DFT results

| Crystal | Symmetry | System | Method | Result |
|---|---|---|---|---|
| Ge₂S₃H₂ | R3̄ | +1.5% biaxial strain parallel to (0001), zero out-of-plane strain | rev-vdW-DF2 | energy relative to the unstrained cell 0.397 meV/atom; mean in-plane stress, positive in tension 0.343 GPa |
| R-Nb₂O₅ | - | +1.2% [001] uniaxial strain | PET-OMat-S+D3(BJ) (machine-learned potential) | energy relative to the unstrained cell 1.102 meV/atom; uniaxial stress, positive in tension 2.004 GPa |